First-principles data

## half-Heusler TiRhSn
r2SCAN results
shear modulus: 34 GPa
Young's modulus: 94 GPa

## Co2OsAl3 (space group P-3m1)
r2SCAN results
root-mean-square Fermi velocity: 6.55 10⁵ m/s
plasma frequency along a: 4.73 eV
plasma frequency along b: 4.73 eV
plasma frequency along c: 3.20 eV

## RbAg2Se2 (space group I4/mmm)
r2SCAN results
magnetic moment: 0.00 μB per atom

## LiCdZnInS₄ (space group P2/m, No. 10)
HSE06+D3 results
volume: 21.7 Å³ per atom

## ErCo₃Si₂(101) surface (space group Imma, No. 74), spin-restricted
r2SCAN results
work function: 4.53 eV

## sarcopside ferrous phosphate (space group P2₁/c, No. 14)
r2SCAN+U results
formation energy: -2.16 eV per atom

## Hf₃Pt₃In₂Sb (space group Imm2, No. 44), neutral In vacancy (V_In), In-rich limit
PBEsol results
formation energy: 2.99 eV

## Cu₂V₄O₉(001) surface (space group C2/c, No. 15), on: cation
r2SCAN+U results
adsorption energy of CO on a metal or metalloid ion: -1.22 eV
adsorption energy of H2O on a metal or metalloid ion: -0.58 eV
adsorption energy of CO on a metal or metalloid ion less that of H2O: -0.64 eV